Computed values

| formula | space group | system | theory | result |
|---|---|---|---|---|
| PbZrCaBaO₆ | #12 | periodic 2/2 multilayer | r2SCAN | formation energy -2.77 eV per atom |
| ZnPd₂Ag₂Sr₂Ge₃ | #115 | periodic 1/1 multilayer | LDA | density of states within about 0.4 eV of the Fermi level 0.440 states/eV per atom |